Simulation summary

Task: estimate the r2SCAN+rVV10 result for a-(TiO$_2$)$_{0.4}$(Nb$_2$O$_5$)$_{0.173}$(Ta$_2$O$_5$)$_{0.16}$(HfO$_2$)$_{0.267}$ (remark: a learned potential made the glass; this method failed its lab check; its conductivities tend to be low).
Answer: Allen-Feldman thermal conductivity (100 K) 0.385 W/(m K), Allen-Feldman thermal conductivity (150 K) 0.537 W/(m K), Allen-Feldman thermal conductivity (200 K) 0.648 W/(m K), Allen-Feldman thermal conductivity (250 K) 0.730 W/(m K), Allen-Feldman thermal conductivity (400 K) 0.869 W/(m K) and Allen-Feldman thermal conductivity (500 K) 0.914 W/(m K)

Q: What does r2SCAN+rVV10 give for amorphous Hf74La17Si9 oxynitride with 30% N (remark: a learned potential made the glass; this method failed its lab check; its conductivities tend to be low)?
A: The Allen-Feldman thermal conductivity at 300 K is 0.741 W/(m K) and the thermal diffusivity at 300 K is 0.319 mm²/s.

Task: estimate the HSE result for interstitial O in amorphous SrTiO3 (remark: this method missed its lab check; a learned potential made the glass).
Answer: standard deviation over sites of the vertical level above valence band (charge +1 to 0) 0.36 eV, standard deviation over sites of the vertical level above valence band (charge -1 to -2) 0.49 eV and standard deviation over sites of the vertical level above valence band (charge -2 to -1) 0.20 eV

Q: What does r2SCAN with HSE06's shift give for a-(HfO$_2$)$_{0.8}$(TiO$_2$)$_{0.2}$ (remark: a learned potential made the glass)?
A: The theoretical Tauc gap is 4.365 eV and the refractive index at 633 nm is 2.154.

Task: estimate the HSE result for interstitial N (N$_\text{i}$) in a-In$_{40}$O$_{60}$ (at.%) (remark: this method missed its lab check; a learned potential made the glass).
Answer: standard deviation over sites of the vertical level above valence band (charge 0 to +1) 0.15 eV, standard deviation over sites of the vertical level above valence band (charge -1 to 0) 0.26 eV and standard deviation over sites of the vertical level above valence band (charge -3 to -2) 0.51 eV

Task: estimate the a learned potential result for a-Si$_{0.58}$Al$_{0.42}$O$_{1.029}$N$_{0.507}$.
Answer: density 2.742 g/cm³, number density 81.804 atoms/nm³ and mean coordination of the cations 4.103

Q: What does r2SCAN+rVV10 give for amorphous Hf70Sr30 oxide (remark: a learned potential made the glass; this method failed its lab check; its conductivities tend to be low)?
A: The Allen-Feldman thermal conductivity (100 K) is 0.382 W/(m K), the Allen-Feldman thermal conductivity (150 K) is 0.507 W/(m K), the Allen-Feldman thermal conductivity (200 K) is 0.599 W/(m K), the Allen-Feldman thermal conductivity (250 K) is 0.664 W/(m K), the Allen-Feldman thermal conductivity (400 K) is 0.766 W/(m K) and the Allen-Feldman thermal conductivity (500 K) is 0.797 W/(m K).

Q: What does r2SCAN+rVV10 give for a-(SiO$_2$)$_{0.691}$(Al$_2$O$_3$)$_{0.235}$(CaO)$_{0.074}$ (remark: a learned potential made the glass)?
A: The density is 2.44 g/cm³.